Calculations on an O atom (bonded to 1 In and 2 Ga; 2.85 Å from the defect) at an O vacancy (charge 0; the missing O was bonded to 1 In, 2 Ga and 1 Zn; nearest metals In at 1.6 Å, Zn at 2.0 Å, Ga at 2.3 Å, Ga at 2.5 Å and Ga at 2.8 Å) in amorphous InGaZnO4 with HSE06 on r2SCAN geometries (remark: such values missed their lab check; a learned potential made the glass) yield a C_Q (e²qQ/h) of ¹⁷O of 5.88 MHz.
Calculations on W(CH3C(CH2)(CH3)N)((CH3)3CN) adsorbed on W(110) with r2SCAN+rVV10//rev-vdW-DF2 (remark: the same calculation in rev-vdW-DF2 missed its lab check; a ligand is bound by another atom than usual) yield a formation energy relative to W(s), CH4(g), NH3(g) and H2(g) of 3.57 eV.
Calculations on polar orthorhombic (Pca21) ZrO2 with Ce on 6.25% of the cation sites ((111) film at -3% biaxial strain, one quasi-random Zr30Ce2O64 cell, uniform polarization reversal with oxygen crossing the cation planes, through Pbcm) with r2SCAN+rVV10 yield a volume per cation site (TS) of 32.63 Å3 and a calculated bandgap energy (at the transition state) of 2.45 eV.
Calculations on the reaction O-HfCl3* + H2Se → O-HfCl2(SeH)* + HCl (co-reactant's ligand exchange; following O-H* + HfCl4 → O-HfCl3* + HCl; the grafted Hf is bonded to one O and one OH of the surface) on α-cristobalite SiO2(101) with 4.9 single silanols per nm² (1.63 nm² cell) with r2SCAN+rVV10 yield a ZPE contribution to the surface reaction barrier E_a, referenced to the adsorbed reactant of -0.05 eV, a ΔE_ZPE of the TS with respect to the separated reactants of 0.02 eV, a ΔZPE_ads before reaction of 0.07 eV and a ZPE(separated products) − ZPE(separated reactants) of 0.00 eV.
Calculations on the aqueous cleavage of the Ga-O bond of Ga(OH)2(H2O)-OZn(OH)(H2O)2 (a cluster model of an oxide of In, Ga, Zn or Sn, such as IGZO or ITO) by oxalic acid (1 M etchant, 3 more waters treated explicitly, bond from the metal to the incoming group forms first) with LC-ωPBE-D3(BJ)/SMD//B3LYP-D4 (remark: this method missed its lab check; includes the metal's uptake of water; the metal may hold too few waters; forms with a further bridge, which can be much lower, were left out) yield a G(reactant complex) − G(separated reactants) at 25 °C of -39.2 kJ/mol, a Gibbs free energy of the first intermediate (bond intact, new non-water ligand on the metal) relative to the separated reactants at 25 °C of -45.8 kJ/mol, a Gibbs free energy of the second intermediate (bond intact, new non-water ligand on the metal) relative to the separated reactants at 25 °C of -66.7 kJ/mol, a G(INT3) − G(separated reactants) at 25 °C with the bond intact and a new non-water group bound to the metal of -36.7 kJ/mol and a ΔG of the product complex vs. separated reactants (25 °C) of -43.5 kJ/mol.
With r2SCAN+rVV10, we obtain for Sn(NMe2)4 adsorbed on bare Si0.5Ge0.5(100), with buckled dimers (p(2×2)) (non-dissociative adsorption, θ = 0.82 nm⁻²) (remark: this method missed its lab check; one random arrangement of the alloy; at best metastable, as a reacted form is lower in r2SCAN+rVV10) an electronic adsorption energy ΔE_ads, exothermic negative of -1.95 eV.
With PBEsol + non-self-consistent spin-orbit coupling on rescaled r2SCAN geometries, we obtain for elemental tantalum [No. 229] (remark: not checked against measurements) a bulk ballistic conductance per unit area along [100] at 300 K of 1.86 ×10¹⁵ S/m².
With r2SCAN+rVV10//rev-vdW-DF2, we obtain for O2 adsorbed on Ru(0001) precovered with 1.3 dmpd per nm² (1.59 nm² cell, dmpd: 2,4-dimethylpentadienyl) (remark: the same calculation in rev-vdW-DF2 missed its lab check on clean surfaces; an adsorbed state may be short-lived; only a state on top of the layer, and a chemisorbed one may have been missed) an adsorbate binding energy (negative = attractive) of -0.18 eV.
With transition-state theory on r2SCAN+rVV10, we obtain for the reaction MoCl5 → MoCl4* + Cl* at a full inhibitor layer of phenol (bound by phenol → C6H5O* + ½ H2; 2.6 per nm²) on bare molybdenum(110) (at a gas pressure of 10 Pa, in a 1.54 nm² simulation cell) (remark: not checked against measurements; each molecule is taken to wait as the bound ion; the adsorbed precursor is ionized, so this holds only at about one per cell; with estimated vibrations) an Arrhenius activation energy of the reaction from the adsorbed state at 400 °C of 0.54 eV, a log10(A / s⁻¹) for the reaction from the adsorbed state at 400 °C of 12.0, a decadic logarithm of the rate coefficient in s⁻¹ for reaction out of the adsorbed state at 400 °C of 8.0 and a log10 of forward reaction events per site per second at 400 °C, disregarding the reverse reaction of 4.1.
Calculations on a sulfur dopant on an oxygen site in α-aluminum(III) oxide (net spin moment: 0 μB for charge +4, 1 μB for charge +3) with DD-r2SCAN (remark: it has rearranged away from the named sites; one charge is never the lowest (negative U); an unsure charge correction; the carrier changes its orbital on the way; from an extrapolated curve; such barriers missed their lab check, and real ones can be far lower) yield a classical electron capture barrier at charge +4 from the configuration coordinate diagram of 1.37 eV.
With r²SCAN, we obtain for a Si dangling bond (backed by three Si, a model of the Pb1 centre) with added O near the interface of SiO2 on Si(001) (0.7 Å into the Si from interface 2) (remark: one site in one model; shallow levels aren't counted; a lower structure may be missing; the passivant also bonds to other atoms; the defect moves or rebonds away from this site; a nearby site is lower) an energetically favored charge state with E_F at the VBM of silicon of 0.00 e and a stable charge state at the Si CBM of -1 e.
Calculations on Fd-3m Si_(1−x)C_x with x = 0.781% (3.9×10²⁰ substitutional C atoms per cm³) (periodically repeated neutral dopants, lattice constants fixed at the undoped r2SCAN values, no SOC) with TASK on r2SCAN geometries (remark: not checked against measurements) yield an impurity potential seen by electrons 0.04 eV from E_C at a crystal momentum transfer of 0.58 Å⁻¹ (rms matrix element × V_cell) of 43 eV Å³.
Calculations on an O atom (bonded to 2 In and 1 Zn; 2.75 Å from the defect) at an O vacancy holding two H (charge 0; as two H on metals; the missing O was bonded to 4 In and 1 Zn; nearest metals Zn at 1.7 Å, In at 2.4 Å, In at 2.6 Å, In at 2.7 Å and In at 2.7 Å) in amorphous In-Zn oxide (In:Zn = 5:1) with r²SCAN (remark: such values missed their lab check; a learned potential made the glass) yield a C_Q (e²qQ/h) of ¹⁷O of 5.05 MHz and an asymmetry η_Q of the quadrupole coupling tensor of 0.49.
Calculations on tetrakis(dimethylamido)molybdenum adsorbed on bare platinum(111) (1.07 nm² supercell) with RPBE//r2SCAN+rVV10 (remark: not checked against measurements; its electronic state is in doubt) yield an energy of molecular adsorption, with negative values meaning bound of -0.07 eV.
Calculations on the reaction Zn* + 2 F* + 2 Ga(NMe2)3(g) → Zn vacancy + Zn(NMe2)2(g) + 2 GaF(NMe2)2(g) at a top Zn atom (originally bonded to 4 F and 1 O) on fluorinated wurtzite ZnO(10-10), with 11.9 F per nm² (1.34 nm² cell) with ωB97M-V//r2SCAN+rVV10 (remark: r2SCAN+rVV10 missed its lab check on which materials etch; the last uptake includes an O atom's return to its site; the surface is metastable, as it has a lower form) yield a net reaction energy per atom removed of 2.54 eV.
With PBEsol ΔSCF on r2SCAN+rVV10 geometries, we obtain for a surface Si atom (bonded to 4 Ni and Si, and to N of the adsorbate; level with the adsorbate-free surface's top heavy atom) beside intact adsorbed trisilylamine on clean NiSi(010) (Pnma setting, b the shortest axis) (θ = 0.89 nm⁻²) (remark: its lab check passed, but had no case like this; the thin slab distorts; the surface is metastable, as it has a lower form; partly dissociated, with a bond stretched by over 18%; at best metastable, as a reacted form is lower) a binding energy of the Si 2p3/2 photoemission line (zero at the Fermi level, calibrated using one measured line) of 100.31 eV and a Si 2p3/2 core-level shift with respect to the substrate line of 0.55 eV.